First-principles data

theta-Al$_{2}$O$_{3}$, vacancy-mediated silicon diffusion on the aluminum sublattice, path: the lowest for long-range travel along one line, charge -2
functional: r²SCAN
remark: a rival form or path lies close; it may have changed its form; not checked against measurements
hopping barrier for (001) biaxial strain of -2%: 3.436 eV

anatase TiO$_{2}$, interstitial chlorine diffusion, path: the lowest for long-range travel within one plane, charge +1
functional: r²SCAN
remark: a rival form or path lies close; it may have changed its form; not checked against measurements
hopping barrier for (001) biaxial strain of -2%: 0.969 eV